Computed values

According to harmonic transition-state theory on r2SCAN+rVV10//rev-vdW-DF2, SiF2CH3* → CH3* + SiF2* on Si-terminated C54-TiSi2(111) (remark: the same calculation in rev-vdW-DF2 missed its lab check on barriers) has a lg(k_fwd/s⁻¹) at 200 °C of 4.2, a lg(k_fwd/s⁻¹) at 300 °C of 5.6, a lg(k_fwd/s⁻¹) at 400 °C of 6.6 and a log10 of the reverse reaction rate per site in s⁻¹ at unit coverages and 300 °C of 8.6.

At the RPBE on r2SCAN geometries level, slip by 1/2[1-11] on (110) in RuAl (Pm-3m) (remark: not checked against measurements) shows an unstable stacking fault energy γ_usf with in-plane relaxation also allowed of 894 mJ/m².